DFT results

When C34H18O2 [C2, no. 5] is calculated with r2SCAN+rVV10, the energy offset between the first and second valence bands is 0.02 eV.
We ran r2SCAN+rVV10 on C7H15F6N2O2P [P2_1, no. 4] and found that its energy offset between the first and second valence bands is 0.06 eV.
We ran r²SCAN on In2S3 [C2/m, no. 12] and found that its energy offset between the first and second valence bands is 0.45 eV.
We ran r2SCAN+rVV10 on C26H20N6O12 [P-1, no. 2] and found that its energy offset between the first and second valence bands is 0.03 eV.
We ran r2SCAN+rVV10 on In5As3Se3 [Pmm2, no. 25] and found that its energy offset between the first and second valence bands is 0.25 eV.
When MgB12 [Fm-3m, no. 225] is calculated with r²SCAN, the energy offset between the first and second valence bands is 0.00 eV.
We ran r2SCAN+rVV10 on RbAg3TiSe4 [P-43m, no. 215] and found that its energy offset between the first and second valence bands is 0.00 eV.
We ran r²SCAN on Zn3(AsO4)2 [P2_1/c, no. 14] and found that its energy offset between the first and second valence bands is 0.00 eV.
When Pb2Cu(OH)2Cl3 [I41/acd] is calculated with r2SCAN+rVV10, the energy offset between the first and second valence bands is 0.00 eV.
We ran r2SCAN+rVV10 on C8H15NO6 [P1, no. 1] and found that its energy offset between the first and second valence bands is 0.05 eV.
We ran r2SCAN+rVV10 on C14H24F4N4Ti [P-1, no. 2] and found that its energy offset between the first and second valence bands is 0.15 eV.
When K2AgRhF6 [Fm-3m, no. 225] is calculated with r²SCAN, the energy offset between the first and second valence bands is 0.00 eV.